* the gas-phase reaction AuMe3(PMe3) + H2O → AuMe2(OH)(PMe3) + CH4: PBE0-D3(BJ) (remark: not checked against measurements; the barrier from the reactants' complex may be much higher) enthalpy of activation, ΔH‡, at T = 298 K for a single step, with separated reactants as the zero of enthalpy 128.8 kJ/mol, entropy of the transition state relative to the separated reactants at 298 K and 1 bar, single step -143 J/(mol K)
* CH₃CH₂C(O)CHCHCHCH adsorbate on Mo(110): RPBE//rev-vdW-DF2 (remark: the same calculation in rev-vdW-DF2 missed its lab check) formation energy relative to CH₄(g), H₂O(g) and H₂(g) 6.79 eV
* single Cu adatom on the Ta(110) surface whose outermost layer is one-quarter Pt: transition-state theory on RPBE with r2SCAN+rVV10's prefactor (remark: not checked against measurements; the added element's arrangement is assumed) adatom hop rate per path along the easy diffusion direction at 25 °C 3.2e+06 s⁻¹, adatom hop rate per path along the easy diffusion direction at 100 °C 4.9e+07 s⁻¹, adatom hop rate per path along the easy diffusion direction at 250 °C 1.1e+09 s⁻¹, adatom hop rate per path along the easy diffusion direction at 400 °C 6.1e+09 s⁻¹
* H/Si(110) at a coverage of one H on every top-layer Si atom, etch step (*Si)(*SiH)2SiH + HCl(g) → (*Si)(*SiH)2SiCl + H2(g) (HCl replacing H), 1.25 nm² cell: HSE06-D3(BJ)//r2SCAN+rVV10 with a ωB97M-V cluster correction (remark: not checked against measurements; includes a rearrangement after desorption) E_des of the gaseous product -0.70 eV
* clean Ir(111) surface, O atom (bonded to Mo, and to Ir of the surface) of intact adsorbed MoO2Cl2, coverage 0.98 per nm²: r2SCAN ΔSCF on r2SCAN+rVV10 geometries (remark: not checked against measurements; partly dissociated, with a bond stretched by over 18%; at best metastable, as a reacted form is lower) O 1s core-electron binding energy shift (ΔCEBE) relative to O bound to Mo in an isolated MoO₂Cl₂ molecule once the adsorbate-free substrate's work function is added -3.20 eV, ΔBE_initial(O 1s) vs. O bonded to Mo in MoO₂Cl₂(g), with Φ of the adsorbate-free surface added -0.11 eV, O 1s final-state shift (screening part only) vs. Mo-bonded O in MoO₂Cl₂(g), after adding the adsorbate-free surface work function -3.09 eV
* polar Pca2₁ Hf₀.₅Zr₀.₅O₂ containing Mg on 3.12% of cation sites together with compensating O-site vacancies on 1.56% of O sites, clamped to the polar phase's (111) plane at -2% biaxial strain, in its own lowest orientation, one quasi-random Zr16Hf15MgO63 cell: r2SCAN (remark: not checked against measurements) ΔE vs. polar Pca21 film 0.0 meV per formula unit
* gas-phase dissociative electron attachment e⁻ + WO2Me2 → W(O)Me2⁻ + O: PBE0-D3(BJ)//ωB97X-D3(BJ) (remark: not checked against measurements) 0 K thermochemical limit for the reaction 6.56 eV
* amorphous In-Ga-Zn oxide (In:Ga:Zn = 4:1:1), In atom (bonded to 5 O and 1 H; to 6 O without the defect; 1.97 Å from the defect) at an O vacancy holding one H (charge -1; as H on metal; the missing O was bonded to 4 In; nearest metals Ga at 1.7 Å, In at 1.7 Å, In at 1.8 Å, In at 3.2 Å and Zn at 3.6 Å): HSE06 on r2SCAN geometries (remark: such values missed their lab check, which had only other elements; a learned potential made the glass; it may ionize in a larger cell; metals trap two of the electrons, and in HSE06 such forms are almost never as stable as charge +1) ¹¹⁵In C_Q -196 MHz
* amorphous InGaO_x (In/Ga = 1/2), In atom (neighbours O at 2.08, 2.10, 2.11, 2.11 and 2.32 Å; nearest metal Ga at 3.02 Å; 2.17 Å from the defect) at an O vacancy (charge +1; the missing O was bonded to 4 In; nearest metals In at 2.2 Å, In at 2.3 Å, In at 2.3 Å, Ga at 3.3 Å and Ga at 3.6 Å): LAK on r2SCAN geometries (remark: a learned potential made the glass; it may ionize in a larger cell; this form is never the stable one in HSE06) atomic s spin population ρ_s in the PAW sphere 0.011 electrons, p component of the local spin magnetization in the PAW sphere 0.001 electrons, d-orbital spin population in the atom's PAW sphere 0.001 electrons
* clean monoclinic HfO₂(-111) surface, N atom (in C4H12NSi; bonded to 2 C and Si, and to Hf of the surface) of reacted SiMe2(NMe2)2 (split into C4H12NSi (on Hf and O) and C2H6N (on Hf)), coverage 0.76 per nm²: r2SCAN ΔSCF on r2SCAN+rVV10 geometries (remark: its lab check passed, but had no case like this; other products may be lower) N 1s XPS binding energy referred to the vacuum level of the surface before adsorption and calibrated to a single measured peak 404.62 eV
* process TaCl₂Br₃(g) + e⁻ → TaCl₂Br₂(g) + Br⁺(g) + 2e⁻: r2SCAN-D4//ωB97X-D3(BJ) (remark: not checked against measurements) 0 K thermochemical limit for the reaction 14.87 eV
* gas-phase reaction GeH3(NHMe) → GeH2 + MeNH2: r2SCAN-D4//PBE0-D3(BJ) (remark: not checked against measurements) reaction enthalpy change, ΔH_rxn (298 K) 162.1 kJ/mol
* D022 Al₃Hf in I4/mmm, no. 139, r2SCAN structure: LAK + Boltzmann transport with a constant relaxation time (remark: the same calculation in r2SCAN missed its lab check on Hall coefficients for a constant mean free path; a component's sign depends on the scattering that is assumed) ordinary Hall effect (OHE) coefficient in a weak a-axis magnetic field at 295 K (negative for electrons) -0.364 ×10⁻¹⁰ m³/C, low-field ordinary Hall coeff. (295 K, B ∥ c, n-type negative) 1.01 ×10⁻¹⁰ m³/C, ordinary Hall effect (OHE) coefficient averaged over orientations at 295 K (weak field, negative for electrons) 0.094 ×10⁻¹⁰ m³/C
* cubic BN in F-43m, no. 216, native N interstitial (Nᵢ), charge 0, spin 1/2, about D2 symmetry, nucleus: B with 4 N at 1.56 to 1.58 Å, 2.87 Å from the atom with the most spin, mean of 4 alike: HSE06 (remark: in a test radical the isotropic part was over 25% off the all-electron value) smallest-magnitude ¹¹B A-tensor principal component -1.03 MHz, intermediate-magnitude principal value of the ¹¹B hyperfine tensor 1.06 MHz, largest-magnitude principal value of A(¹¹B) -1.13 MHz, core polarisation term of the ¹¹B isotropic HFCC 0.02 MHz
* bare NiAl(110), etch step SF6(g) → 2 F (each on 1 Al) + SF4 (on 1 Ni), where the SF4 is held only through its F, with no bond from its S to the surface (SF6 breaking its S-F bond), 0.92 nm² cell: RPBE//r2SCAN+rVV10 (remark: not checked against measurements; a structure isn't fully relaxed) intrinsic activation energy (relative to the adsorbed reactant) 0.32 eV, apparent activation barrier relative to the separated reactants 0.41 eV, energy barrier for the back reaction 3.32 eV, overall energy barrier (largest energy rise from any state to any later state) 0.41 eV
* 8-formula-unit CaTiO₃ perovskite supercell with 3 Sn substituted for Ti, one quasi-random cell, stress-free, space group P1, pseudocubic axes a ≤ b ≤ c: r2SCAN+rVV10 (remark: not checked against measurements; includes local shifts around the defects) average polar shift of Ti in the a direction 0.038 Å, mean Ti polar displacement along the b axis 0.022 Å, c component of the average Ti polar displacement 0.033 Å
* short-circuited TiN(111)/Al₀.₆₇Sc₀.₃₃N(0001)/TiN(111) capacitor with a wurtzite film and Ti-terminated electrodes, 8 cation planes thick, ordered alloy with zigzag chains of the rarer cation, rock-salt TiN strained to fit the film, abrupt single-domain model, with 2/3 N added for each outermost cation at its top interface, polarized away from the top interface, planes counted from the interface that the polarization points away from: r2SCAN+rVV10 (remark: not checked against measurements; the electrode is strained by up to 5.6%; an electrode reconstructed) average atoms-in-molecules (AIM) charge per cation in cation layer 1 2.22 e, average atoms-in-molecules (AIM) charge per cation in cation layer 2 2.23 e, average atoms-in-molecules (AIM) charge per cation in cation layer 3 2.22 e, average atoms-in-molecules (AIM) charge per cation in cation layer 4 2.22 e, average atoms-in-molecules (AIM) charge per cation in cation layer 5 2.23 e, average atoms-in-molecules (AIM) charge per cation in cation layer 6 2.23 e
* oxidative addition of CH₃CH₂I to Rh(acac)(CO) to form Rh(C₂H₅)(acac)I(CO) in the gas phase, acac: acetylacetonate: r2SCAN-D4//ωB97X-D3(BJ) (remark: the same calculation in ωB97M-V missed its lab check on activation energies; backside and radical paths weren't searched) ΔH‡(298 K) relative to separated reactants on the singlet surface -58.2 kJ/mol
* Ir2P in Fm-3m, (111) top surface, current along [10-1], single crystal with fully diffuse surfaces: r2SCAN + a Boltzmann size-effect model (remark: not checked against measurements; its bulk resistivity comes from a calculation that missed its lab check; the lattice has imaginary phonons at 295 K in one or more functionals) resistivity of a 5 nm wide square wire at 295 K 23.6 μΩ·cm, resistivity of a 10 nm wide square wire at 295 K 13.6 μΩ·cm, resistivity of a 20 nm wide square wire at 295 K 8.55 μΩ·cm
* the reaction AlCpI2* → AlI2* + (Cp)* on Al-terminated Al3Ta(110): RPBE//rev-vdW-DF2 E_TS − E_IS, with the adsorbed reactant as initial state 0.45 eV, apparent activation energy relative to the gas-phase reactant -0.70 eV
* a Si dangling bond (backed by two N and one O) near the interface of Si2N2O on Si(001), 3.5 Å into the amorphous Si2N2O from interface 1, total charge 0, reaction: Si-H + HF → Si-F + H2: r2SCAN + transition-state theory with a kT/h prefactor (remark: one path at one site in one model; not checked against measurements) log₁₀ of the forward reaction rate (s⁻¹) including zero-point energy at 125 °C -3.3, log₁₀ of the forward reaction rate (s⁻¹) including zero-point energy at 400 °C 3.6
* gas-phase reaction WO2Me2 → WO2Me + Me: CCSD(T)//PBE0-D3(BJ) enthalpy of bond dissociation at 298 K 338.9 kJ/mol
* reaction Rh(NO)(g) → Rh(g) + NO(g): PBE0-D3(BJ)//ωB97X-D3(BJ) (remark: not checked against measurements; a ground state's spin is unsure; an atom's spin-orbit lowering may be too small) bond dissociation energy (BDE) at 0 K 2.43 eV
* gaseous WHI(CO)5: ωB97X-D3(BJ) total dipole moment 2.46 D
* gas-phase dissociative electron attachment e⁻ + Ir(iPr-amd)(CO)2 → Ir(CO)2⁻ + iPr-amd, iPr-amd: N,N'-diisopropylacetamidinato: ωB97M-V//ωB97X-D3(BJ) (remark: not checked against measurements) 0 K thermochemical limit for the reaction 2.74 eV
* gas-phase dissociation YH(OMe)2⁺ (rearranged) → Y(OMe)2 + H⁺: ωB97M-V//ωB97X-D3(BJ) (remark: not checked against measurements) dissociation energy at 0 K 9.08 eV
* CO adsorbed on Rh(111) already carrying 3.0 Cl adatoms per square nanometre, 1.01 nm² cell: optB88-vdW//rev-vdW-DF2 (remark: the same calculation in rev-vdW-DF2 missed its lab check on clean surfaces) adsorption energy ΔE_ads (exothermic negative) -2.00 eV, change in adsorption energy relative to the clean surface (positive = weaker binding) 0.01 eV
* beta-Ga₂O₃, Cl-Be pair (ClO–BeGa), charge 0, at a 4-fold site of Ga and a 3-fold site of O, Cs symmetry: PBEsol at r2SCAN's lattice mean separation of the defect's beryllium atom from 3 neighbouring oxygen atoms 1.609 Å
* lithium- and silicon-codoped wurtzite AlN, with 4.17% and 8.33% of cation sites occupied, respectively, stress-free, one quasi-random Al42Si4Li2N48 cell: LDA longitudinal wave velocity along the c axis at constant electric displacement 10.89 km s⁻¹
* anatase cell of 12 TiO₂ units in which barium replaces 1 of the titanium atoms and 1 oxygen atom is missing, lowest arrangement found, stress-free, space group P1: r2SCAN+rVV10 (remark: not checked against measurements; the anatase cell is partly reconstructed) CN_eff(Ba) 5.8, maximum displacement of barium atoms from their ideal sites 0.63 Å, maximum displacement of oxygen atoms from their ideal sites 1.14 Å
* cubic Mo₃Pt₂N in P4₁32, no. 213, r2SCAN structure: r2SCAN resistivity–mean free path product, constant-λ approximation 70.0 ×10⁻¹⁶ Ω m²
* GaN(10-10) with NH₂ on every surface Ga and H on every surface N, one per atom, reaction N-H* + GaMe3 → N-GaMe2* + CH4 (first ligand exchange), 0.99 nm² cell: transition-state theory on HSE06-D3(BJ)//r2SCAN+rVV10 (remark: r2SCAN+rVV10 missed its lab check on barriers; a higher saddle may lie on the way) base-10 logarithm of the rate constant (s⁻¹) at 100 °C, with the adsorbed state as the initial state -5.7, base-10 logarithm of the rate constant (s⁻¹) at 200 °C, with the adsorbed state as the initial state -1.8, base-10 logarithm of the rate constant (s⁻¹) at 300 °C, with the adsorbed state as the initial state 0.7, base-10 logarithm of the rate constant (s⁻¹) at 400 °C, with the adsorbed state as the initial state 2.5